Q: What does optB88-vdW give for CuMg4Pt (100) (I422, No. 97) (9.6 Å film) (remark: doubtful: it includes the strain energy of another functional's geometry)?
A: The specific surface energy is 1.17 J m⁻².

Task: estimate the DFT (PBEsol) result for Co5FeNi2Ru2 (Cm, No. 8).
Answer: net magnetization 0.93 Bohr magnetons per atom